Simulation summary

## W(110) with a (2×1) overlayer of 0.5 ML O in threefold hollow sites, reaction MoO2Cl2 → MoO2Cl* + Cl* at a full inhibitor layer of (dimethylamino)trimethylsilane (bound by SiMe3(NMe2) → SiC3H9* + C2H6N*; 1.2 per nm²), less one molecule per cell,, cell footprint 1.70 nm², gas pressure set to 10 Pa
transition-state theory on r²SCAN+rVV10 results
remark: not checked against measurements; from a constrained structure, not a true saddle; the product can fall back, so it assumes a further step that takes 1 s; with estimated vibrations
log10 of the net rate per site in s⁻¹, ignoring competing reactions (250 °C): 3.0
log10 of the net rate per site in s⁻¹, ignoring competing reactions (400 °C): 2.4
log10 of the net rate per site in s⁻¹, ignoring competing reactions (550 °C): 1.8

## Mo(110) with a (2×1) overlayer of 0.5 ML O in threefold hollow sites, reaction Hf(NMe2)4 → C8H23HfN4* + H* (by C-H scission, on the surface's metal atoms; Hf(NMe2)4 = tetrakis(dimethylamido)hafnium) at a full inhibitor layer of aniline (bound by aniline → C6H6N* + ½ H2; 3.9 per nm²), less one molecule per cell,, cell footprint 1.82 nm², gas pressure set to 10 Pa
transition-state theory on rev-vdW-DF2//r²SCAN+rVV10 results
remark: not checked against measurements; assumes that the H is carried off; with estimated vibrations
log10 of the net rate per site in s⁻¹, ignoring competing reactions (150 °C): -6.8
log10 of the net rate per site in s⁻¹, ignoring competing reactions (250 °C): -6.9
log10 of the net rate per site in s⁻¹, ignoring competing reactions (350 °C): -7.0

## a-SiO$_2$ slab with 4.1 surface OH per nm², reaction [C7H5O2]* + Ru(tmm)(CO)3 → [C7H5O2]Ru(tmm)(CO)2* + CO (Ru(tmm)(CO)3 = tricarbonyl(trimethylenemethane)ruthenium) at a full inhibitor layer of benzoic acid (bound by PhCOOH + OH* → C7H5O2* + H2O; 3.4 per nm²), cell footprint 1.45 nm², gas pressure set to 10 Pa
transition-state theory on optB88-vdW//r²SCAN+rVV10 results
remark: not checked against measurements; one patch of a glass that a learned potential made; the slab has a lower form; with estimated vibrations
log10 of the net rate per site in s⁻¹, ignoring competing reactions (150 °C): -15.2
log10 of the net rate per site in s⁻¹, ignoring competing reactions (250 °C): -12.6
log10 of the net rate per site in s⁻¹, ignoring competing reactions (350 °C): -10.9

## bare Ru(0001), reaction Ru(tmm)(CO)3 → Ru(tmm)(CO)2* + CO* (Ru(tmm)(CO)3 = tricarbonyl(trimethylenemethane)ruthenium) at a full inhibitor layer of phenol (bound by phenol → C6H5O* + ½ H2; 2.5 per nm²), 1.57 nm² cell, gas at 10 Pa
transition-state theory on r²SCAN+rVV10 results
remark: not checked against measurements; from a constrained structure, not a true saddle; the inhibitors move aside, over an unknown barrier; the product can fall back, so it assumes a further step that takes 1 s; the top may be a constrained point on the way into the layer; with estimated vibrations
log10 of the net rate per site in s⁻¹, ignoring competing reactions (150 °C): -13.0
log10 of the net rate per site in s⁻¹, ignoring competing reactions (250 °C): -10.9
log10 of the net rate per site in s⁻¹, ignoring competing reactions (350 °C): -10.7

## β-phase Si$_3$N$_4$ (0001) facet with areal densities [Cl] = 6.0 nm⁻² and [NH] = 6.0 nm⁻², reaction MoCl5 → MoCl4(Cl)* + Cl* (in which the surface's Si-Cl bond parts, with what it took from the surface in brackets), cell footprint 1.50 nm², gas pressure set to 10 Pa
transition-state theory on rev-vdW-DF2//r²SCAN+rVV10 results
remark: this method missed its lab check on sticking probabilities
log10 of the net rate per site in s⁻¹, ignoring competing reactions (150 °C): -18.3
log10 of the net rate per site in s⁻¹, ignoring competing reactions (250 °C): -15.0
log10 of the net rate per site in s⁻¹, ignoring competing reactions (350 °C): -12.7
log10 of the net rate per site in s⁻¹, ignoring competing reactions (450 °C): -11.3

## a-HfO$_2$ slab with 6.7 surface OH per nm², reaction O-H* + ZnEt2 → O-ZnEt* + C2H6 (ZnEt2 = diethylzinc) at a full inhibitor layer of aniline (bound by aniline + OH* → C6H6N* + H2O; 4.2 per nm²), cell footprint 1.19 nm², gas pressure set to 10 Pa
transition-state theory on optB88-vdW//r²SCAN+rVV10 results
remark: not checked against measurements; one patch of a glass that a learned potential made; with estimated vibrations
log10 of the net rate per site in s⁻¹, ignoring competing reactions (150 °C): -10.0
log10 of the net rate per site in s⁻¹, ignoring competing reactions (250 °C): -8.4
log10 of the net rate per site in s⁻¹, ignoring competing reactions (350 °C): -7.4

## bare (111) face of copper, reaction C4H9S* + H2O → Et2S + OH* at a full inhibitor layer of diethyl sulfide (bound by Et2S → C4H9S* + ½ H2; 2.7 per nm²), cell footprint 1.48 nm², gas pressure set to 10 Pa
transition-state theory on rev-vdW-DF2//r²SCAN+rVV10 results
remark: r2SCAN+rVV10 missed its lab check on layers' densities and losses
log10 of the net rate per site in s⁻¹, ignoring competing reactions (150 °C): -2.0
log10 of the net rate per site in s⁻¹, ignoring competing reactions (250 °C): -1.4
log10 of the net rate per site in s⁻¹, ignoring competing reactions (350 °C): -1.0
log10 of the net rate per site in s⁻¹, ignoring competing reactions (450 °C): -0.7

## amorphous Si$_2$N$_2$O slab bearing NH$_2$ (1.7 nm⁻²), OH (3.4 nm⁻²) and NH (3.4 nm⁻²), reaction O-H* + Ru(dmbd)(CO)3 → O-Ru(CO)3(dmbd·H)* (Ru(dmbd)(CO)3 = tricarbonyl(2,3-dimethylbutadiene)ruthenium), cell footprint 1.18 nm², gas pressure set to 10 Pa
transition-state theory on rev-vdW-DF2//r²SCAN+rVV10 results
remark: this method missed its lab check on sticking probabilities; its edge-sharing tetrahedra may be unusually reactive; one patch of a glass that a learned potential made; the product can fall back, so it assumes a further step that takes 1 s; the slab has a lower form; with estimated vibrations
log10 of the net rate per site in s⁻¹, ignoring competing reactions (150 °C): -19.0
log10 of the net rate per site in s⁻¹, ignoring competing reactions (250 °C): -15.7
log10 of the net rate per site in s⁻¹, ignoring competing reactions (350 °C): -13.7
log10 of the net rate per site in s⁻¹, ignoring competing reactions (450 °C): -13.5

## clean TiC(100) surface, reaction Ru(tmm)(CO)3 → C7H5O3Ru* + H* (by C-H scission; Ru(tmm)(CO)3 = tricarbonyl(trimethylenemethane)ruthenium), cell footprint 1.21 nm², gas pressure set to 10 Pa
transition-state theory on r²SCAN+rVV10 results
remark: this method missed its lab check on sticking probabilities; a lower, reacted state exists; the product can fall back, so it assumes a further step that takes 1 s; with estimated vibrations
log10 of the net rate per site in s⁻¹, ignoring competing reactions (150 °C): -16.9
log10 of the net rate per site in s⁻¹, ignoring competing reactions (250 °C): -14.0
log10 of the net rate per site in s⁻¹, ignoring competing reactions (350 °C): -14.2
log10 of the net rate per site in s⁻¹, ignoring competing reactions (450 °C): -14.5

## disordered RuO$_2$ adlayer on Ru(0001) with surface OH coverage of 3.8 per nm² (model of native RuOx on Ru), reaction [C4H11O3P]* + Ru(tmm)(CO)3 → [C4H11O3P]Ru(tmm)(CO)2* + CO (Ru(tmm)(CO)3 = tricarbonyl(trimethylenemethane)ruthenium) at a full inhibitor layer of butylphosphonic acid (bound by BuPO3H2 + OH* → PC4H10O3* + H2O; 3.8 per nm²), cell footprint 1.57 nm², gas pressure set to 10 Pa
transition-state theory on optB88-vdW//r²SCAN+rVV10 results
remark: not checked against measurements; its electronic state is in doubt; one patch of a glass that a learned potential made; with estimated vibrations
log10 of the net rate per site in s⁻¹, ignoring competing reactions (150 °C): -13.6
log10 of the net rate per site in s⁻¹, ignoring competing reactions (250 °C): -11.2
log10 of the net rate per site in s⁻¹, ignoring competing reactions (350 °C): -9.5

## H-terminated Si(110) (one H per top-layer Si atom), reaction Si-H* + MoCl5 → Si-MoCl4* + HCl, cell footprint 1.25 nm², gas pressure set to 10 Pa
transition-state theory on HSE06-D3(BJ)//r²SCAN+rVV10 results
remark: r2SCAN+rVV10 missed its lab check on sticking probabilities; a spin crossing wasn't calculated; its electronic state is in doubt
log10 of the net rate per site in s⁻¹, ignoring competing reactions (150 °C): -1.1
log10 of the net rate per site in s⁻¹, ignoring competing reactions (250 °C): -0.3
log10 of the net rate per site in s⁻¹, ignoring competing reactions (350 °C): 0.2
log10 of the net rate per site in s⁻¹, ignoring competing reactions (450 °C): 0.6

## OH/H$_2$O-terminated GaN(0001), with OH on 3/4 and H$_2$O on 1/4 of the topmost Ga atoms, reaction O-H* + MoO2Cl2 → O-MoO2Cl* + HCl, cell footprint 1.05 nm², gas pressure set to 10 Pa
transition-state theory on HSE06-D3(BJ)//r²SCAN+rVV10 results
remark: r2SCAN+rVV10 missed its lab check on sticking probabilities; a lower path may exist; includes a rearrangement of the surface; other bonds change too; the polar slab has an unscreened field; the slab has a lower form
log10 of the net rate per site in s⁻¹, ignoring competing reactions (150 °C): 1.0
log10 of the net rate per site in s⁻¹, ignoring competing reactions (250 °C): 2.8
log10 of the net rate per site in s⁻¹, ignoring competing reactions (350 °C): 2.1
log10 of the net rate per site in s⁻¹, ignoring competing reactions (450 °C): 1.4